Calculated properties

formula; symmetry; functional; result
tetragonal Zn4Au5Sc; P4/mmm, No. 123; r²SCAN; bulk modulus 129 GPa
monoclinic BiCuHf3; C2/m, No. 12; r²SCAN; "interband ε2 (0.5 eV) 60; interband ε2 (0.75 eV) 36; interband ε2 (1 eV) 29; interband ε2 (1.25 eV) 27; interband ε2 (1.5 eV) 25; interband ε2 (2 eV) 20"
orthorhombic Cu2IrZr3; Cmmm, No. 65; r²SCAN; "nearest neighbours (Zr–Cu) 2.76 Å; nearest neighbours (Zr–Ir) 2.80 Å"
orthorhombic ZnMgCa; Cmcm, No. 63; r²SCAN; "nearest neighbours (Mg–Zn) 2.87 Å; nearest neighbours (Ca–Zn) 3.20 Å"
triclinic Mn7WP12O48; P1, No. 1; r2SCAN+U; "nearest neighbours (P–O) 1.51 Å; nearest neighbours (Mn–O) 1.85 Å; nearest neighbours (W–O) 1.88 Å"
orthorhombic Cu6Pd6Ca; Immm, No. 71; r²SCAN; energy of formation -0.26 eV/atom
NpOF4; I4/m; HSE; theoretical band gap 3.91 eV
RbNa2VS4; I-42m; r2SCAN+rVV10; energy of formation -1.26 eV/atom
tetragonal Au8Pd4Ca; I4/mmm, No. 139; r²SCAN; "mean Bader basin volume (Ca) 13.7 Å³; mean Bader basin volume (Pd) 15.6 Å³; mean Bader basin volume (Au) 20.0 Å³"
monoclinic SnSbSe3; P21/m, No. 11; HSE; theoretical band gap 0.00 eV
SbAsP2; Cm; r2SCAN+rVV10 shifted to the HSE06 gap; "refractive index at long wavelengths 4.41; electronic permittivity 19.5; refractive index at 589 nm 4.79; birefringence at long wavelengths 0.160; birefringence at 589 nm 0.868; onset of direct absorption at 1 per μm 0.49 eV"
BaPd3Bi; Imma; r2SCAN+rVV10; states at the Fermi level 0.50 per eV per atom
monoclinic Cu4Ba3As4; C2/m, No. 12; r²SCAN; "permittivity at 633 nm (ε1) 7.5; permittivity at 633 nm (ε2) 14"
LuRu4B4; I41/acd; r²SCAN; "interband ε2 (3 eV) 18; interband ε2 (5 eV) 8.7"
LaSc3(BO3)4; C2/c; r2SCAN + SOC; "valence spin splitting 0.00 meV; valence spin splitting coefficient α 0.00 eV Å; conduction spin splitting 0.00 meV; conduction spin splitting coefficient α 0.00 eV Å"
tetragonal GaCu4Ca2Si3; P-4m2, No. 115; r²SCAN; "mean Bader basin volume (Ca) 13.0 Å³; mean Bader basin volume (Cu) 15.8 Å³; mean Bader basin volume (Ga) 16.5 Å³; mean Bader basin volume (Si) 18.9 Å³"